DFT results

At the r2SCAN+rVV10 level, m-phase Hf₀.₇₅Zr₀.₂₅O₂ (P21/c) with a titanium content of 6.25% of all cations (stress-free, one quasi-random Hf23Zr7Ti2O64 cell) shows an effective coordination number of Ti of 5.8, a mean bond length of Ti of 2.012 Å, an effective coordination number of Hf of 6.7, a mean bond length of Hf of 2.125 Å, an effective coordination number of Zr of 6.7 and a mean bond length of Zr of 2.135 Å.

At the r2SCAN+rVV10 level, a (001) superlattice of perovskite SrTiO3 and SrHfO3 (3 and 1 cation planes in turn, stress-free, space group Pc) (remark: not checked against measurements; its symmetry isn't settled) shows an effective coordination number of Ti of 5.7, a largest displacement of Ti from its ideal site of 0.14 Å, a mean bond length of Hf of 2.055 Å, a shortest bond of Hf of 2.036 Å, an effective coordination number of Hf of 6 and a largest displacement of Hf from its ideal site of 0.03 Å.